With LAK with a full core hole on r2SCAN geometries, we obtain for an O atom (neighbours Ga at 1.85 Å (which has 4 O), Ga at 1.86 Å (4 O), In at 2.13 Å (4 O); 2.95 Å from the defect) at an O vacancy (charge 0; the missing O was bonded to 3 In and 1 Ga; nearest metals In at 1.5 Å, In at 2.1 Å, Ga at 2.5 Å, In at 2.8 Å and Ga at 3.5 Å) in amorphous InGaZnO4 (1 eV broadening, energy scale calibrated to ZnO's measured peak) (remark: not checked against measurements; a learned potential made the glass) an O K-edge σ_abs at peak 1 of 4 of 1.08 Mb, an O K-edge XAS intensity at the top of peak 2 of 4 (as a cross section) of 0.99 Mb, an absolute height of the 3rd of 4 oxygen K-edge absorption peaks of 0.53 Mb and a peak absorption cross section σ_peak at the oxygen K edge (4th peak out of 4) of 0.39 Mb.